trigonal Cs$_{6}$OPo$_{2}$ [No. 164]
functional: PBEsol
calculated energy gap: 1.48 eV

trigonal ordered In$_{0.5}$Ga$_{0.5}$S$_{0.5}$Te$_{0.5}$ [No. 156]
functional: HSE06+D3(BJ)
calculated energy gap: 0.54 eV